Relaxed structures from a DFT study of the reaction Ni(Me-amd)2* → Ni(Me-amd)* + Me-amd* on Ni/Si-terminated NiSi(111) precovered with 5.2 Cl per nm²

They can include metastable forms and reference structures, such as a clean host or a free molecule. Learned potentials proposed many of the starting structures, and made any amorphous part.

A slab (Cl8Ni56Si64), relaxed in rev-vdW-DF2 with the first 68 atoms held:
128
Lattice="12.7812 0 0 -2.3901 12.0786 0 0 0 27.5" pbc="T T F"
Si 12.391 1.375 6
Si 5.402 4.395 6
Si 11.195 7.415 6
Si 4.207 10.434 6
Ni 7.761 0.351 6.214
Ni 0.773 3.371 6.214
Ni 6.566 6.391 6.214
Ni -0.422 9.41 6.214
Si 2.795 2.331 6.349
Si 8.588 5.351 6.349
Si 1.6 8.37 6.349
Si 7.393 11.39 6.349
Si 8.068 2.721 6.425
Si 1.08 5.741 6.425
Si 6.873 8.76 6.425
Si -0.115 11.78 6.425
Ni 10.09 1.681 6.56
Ni 3.102 4.701 6.56
Ni 8.895 7.721 6.56
Ni 1.907 10.74 6.56
Si 5.46 0.657 6.774
Si 11.253 3.677 6.774
Si 4.265 6.697 6.774
Si 10.058 9.716 6.774
Ni 4.741 2.824 7.511
Ni 10.534 5.844 7.511
Ni 3.546 8.863 7.511
Ni 9.339 11.883 7.511
Ni 1.213 1.257 7.78
Ni 7.007 4.277 7.78
Ni 0.018 7.296 7.78
Ni 5.811 10.316 7.78
Si 7.483 0.404 8.517
Si 0.494 3.424 8.517
Si 6.288 6.443 8.517
Si -0.701 9.463 8.517
Ni 8.646 2.4 8.731
Ni 1.658 5.42 8.731
Ni 7.451 8.439 8.731
Ni 0.463 11.459 8.731
Si 10.668 1.36 8.866
Si 3.16 1.75 8.942
Si 3.68 4.379 8.866
Si 8.953 4.77 8.942
Si 9.473 7.399 8.866
Si 1.965 7.789 8.942
Si 2.485 10.419 8.866
Si 7.758 10.809 8.942
Ni 5.182 0.71 9.077
Ni 10.975 3.73 9.077
Ni 3.987 6.749 9.077
Ni 9.78 9.769 9.077
Si 6.345 2.706 9.291
Si -0.643 5.725 9.291
Si 5.15 8.745 9.291
Si -1.838 11.765 9.291
Ni -0.167 1.853 10.028
Ni 5.627 4.873 10.028
Ni -1.362 7.892 10.028
Ni 4.432 10.912 10.028
Ni 9.087 0.286 10.296
Ni 2.099 3.305 10.296
Ni 7.892 6.325 10.296
Ni 0.903 9.345 10.296
Si 8.368 2.453 11.033
Si 1.38 5.472 11.033
Si 7.173 8.492 11.033
Si 0.185 11.512 11.033
Ni 9.53 4.46 11.204
Ni 8.345 10.496 11.187
Ni 3.739 1.443 11.267
Ni 2.552 7.502 11.27
Si 5.77 0.395 11.418
Si 11.537 3.383 11.411
Si 4.042 3.814 11.404
Si 4.58 6.442 11.406
Si 9.823 6.838 11.442
Si 10.349 9.434 11.429
Si 2.853 9.867 11.397
Si 11.03 0.779 11.475
Ni -2.129 11.784 11.541
Ni 6.09 2.749 11.577
Ni -0.935 5.759 11.561
Ni 4.899 8.801 11.59
Si 1.429 1.725 11.801
Si 7.233 4.758 11.769
Si 0.25 7.753 11.757
Si 6.061 10.795 11.768
Ni 0.696 3.919 12.538
Ni -0.564 9.948 12.729
Ni 7.617 0.92 12.785
Ni 9.932 2.343 12.844
Ni 2.975 5.348 12.83
Ni 6.418 6.964 12.772
Ni 1.77 11.379 12.843
Ni 8.747 8.391 12.853
Si 8.11 10.504 13.536
Ni 4.496 3.418 13.578
Si 9.241 4.429 13.555
Ni 10.323 6.483 13.632
Si 2.203 7.366 13.64
Ni 3.282 9.456 13.568
Ni 11.59 0.505 13.682
Si 3.412 1.331 13.65
Ni 6.846 4.646 13.92
Ni -0.136 7.599 13.924
Ni 5.683 10.673 13.916
Si -1.523 11.65 13.851
Ni 1.08 1.764 14.021
Si 6.378 2.347 14.011
Si 11.869 2.872 14.021
Si -0.563 5.346 13.951
Si 5.142 8.364 14.011
Si 10.64 8.745 14.118
Si 2.341 3.603 14.213
Si 4.803 5.725 14.171
Si 3.631 11.744 14.158
Si 9.363 0.562 14.28
Si 8.141 6.613 14.283
Si 1.128 9.592 14.257
Cl 7.051 3.275 15.887
Cl 5.866 9.318 15.862
Cl 10.309 9.421 16.091
Cl 5.801 0.001 16.231
Cl 9.395 0.81 16.345
Cl 4.444 5.924 16.25
Cl 0.908 9.792 16.309
Cl 8.062 6.767 16.352
